{"formula": "orthorhombic Sn2InPt3La3", "sg": "Amm2", "xc": "r2SCAN", "calculated band-gap energy [eV]": 0.00}
{"formula": "rhombohedral Cu2Co3 (10-11) surface", "sg": "R-3m", "case": "4.3 Å thick film", "xc": "PBEsol", "calculated band-gap energy [eV]": 0.00}
{"formula": "hexagonal Ga2Ir", "sg": "P-62m", "xc": "HSE06", "calculated band-gap energy [eV]": 0.00}
{"formula": "NiNbGe2", "sg": "P4/nmm", "case": "(101) surface, 10.1 Å film", "xc": "HSE12s", "calculated band-gap energy [eV]": 0.00}